Calculated properties

Calculations on CsGaSe2 in C2/c with GGA-PBEsol yield a harmonic average of the effective mass of holes over crystal directions of 1.253 m₀, an isotropic shear modulus μ (Hill approximation) of 6.87 GPa, a Young's modulus E in the Hill approximation of 17.64 GPa, a ν_VRH of 0.284, a longitudinal acoustic velocity (polycrystalline average) of 2.249 km s⁻¹ and a v_t (polycrystal) of 1.236 km s⁻¹.

Calculations on Sc2NbVO7 in Cm with SOGGA (remark: doubtful) yield a harmonic average of the effective mass of holes over crystal directions of 2.070 m₀.

With LDA, we obtain for InBN2 in P-4m2 a harmonic average of the effective mass of holes over crystal directions of 0.320 m₀, an isotropic shear modulus μ (Hill approximation) of 121.1 GPa, a Young's modulus E in the Hill approximation of 309.0 GPa, an elastic stiffness coefficient c11 of 416.3 GPa and an elastic stiffness coefficient c12 of 76.04 GPa.

With TASK, we obtain for SrCdNBr in R-3m a harmonic average of the effective mass of holes over crystal directions of 0.983 m₀.

With r²SCAN+rVV10, we obtain for Sr2SnPbO6 in Cm (remark: doubtful) a harmonic average of the effective mass of holes over crystal directions of 1.748 m₀.

Calculations on LaPbO2Cl in P21/m with r²SCAN yield a harmonic average of the effective mass of holes over crystal directions of 1.641 m₀.

With TASK, we obtain for Li2SiTe3 in Cc a harmonic average of the effective mass of holes over crystal directions of 0.630 m₀.

With GGA-PBEsol, we obtain for ordered MgS0.25Te0.75 in Pmn21 a harmonic average of the effective mass of holes over crystal directions of 0.808 m₀, an isotropic shear modulus μ (Hill approximation) of 12.37 GPa, a Young's modulus E in the Hill approximation of 33.69 GPa, a ν_VRH of 0.362, a longitudinal acoustic velocity (polycrystalline average) of 4.034 km s⁻¹ and a v_t (polycrystal) of 1.877 km s⁻¹.